When gaseous AlMe3(NH2Me) is calculated with PBE0-D3(BJ), the permanent electric dipole moment is 4.88 D, the energy of the highest occupied molecular orbital is -6.76 eV, the computed E_gap (HOMO-LUMO) is 6.10 eV, the zero-point energy (ZPE) is 456.9 kJ/mol, the standard molar entropy at 298 K is 434 J/(mol K) and the harmonic wavenumber of the most intense infrared absorption is 742 cm⁻¹.

We ran ωB97M-V without VV10//ωB97X-D3(BJ) on gaseous Mo(NtBu)Br2 (name: dibromo(tert-butylimido)molybdenum) and found that its net dipole moment is 4.33 D.

We ran ωB97M-V without VV10//ωB97X-D3(BJ) on gaseous SiMe(NCO) (name: (isocyanato)(methyl)silicon) and found that its net dipole moment is 2.09 D.

When gaseous TiBr(OMe)3 is calculated with PBE0-D3(BJ), the permanent electric dipole moment is 4.06 D, the energy of the highest occupied molecular orbital is -7.65 eV, the computed E_gap (HOMO-LUMO) is 6.36 eV, the zero-point energy (ZPE) is 331.6 kJ/mol, the standard molar entropy at 298 K is 491 J/(mol K) and the harmonic wavenumber of the most intense infrared absorption is 1192 cm⁻¹.